suspended 4-cation-layer-thick TiO₂ membrane cut parallel to the (101) plane of anatase (I41/amd), 2×1 cell, with 1 NH3 taken up on each face per 39 Å² cell by one-shot HSE06 on r2SCAN+rVV10 orbitals and geometries (remark: not checked against measurements; these methods wrongly put other TiO2 phases below rutile) => total energy referenced to the bulk P42/mnm rutile phase and isolated NH₃ molecules (T = 0 K) -30.4 meV per cation, parent-crystal energy referenced to the bulk P42/mnm rutile phase -90.5 meV per cation